Simulation summary

We ran r2SCAN meta-GGA on an O vacancy in a stack of monoclinic HfO2(010) between Pt(111) electrodes (9.7 Å from the electrode's outer plane at interface 2, in the monoclinic HfO2, at a site bonded to 3 Hf, 9.4×10¹³ per cm²) (remark: one site in one model; includes a wider rearrangement of the stack; a lone defect's would differ; not checked against measurements) and found that its formation energy at the electrode's Fermi level (against O2 molecules) is 5.48 eV, its scavenging energy to move this site's O into the electrode (negative if favourable) (between the electrode's inner atoms) is 6.57 eV and its energy to move this site's O to the nearer interface (negative if favourable) is 2.75 eV.
We ran HSE06 hybrid DFT on a substitutional Ni impurity at the Si site in 4H-SiC (4H polytype, charge 0, spin 1, on the hexagonal site of Si, about Cs symmetry, nucleus: C with 3 Si at 1.86 Å and 1 Ni at 1.95 Å, 1.95 Å from the atom with the most spin) and found that its principal ¹³C hyperfine value (smallest in size) is 16.5 MHz, its principal ¹³C hyperfine value (middle in size) is 20.1 MHz, its principal ¹³C hyperfine value (largest in size) is 51.4 MHz and its core-polarization part of the isotropic ¹³C hyperfine coupling is -12.5 MHz.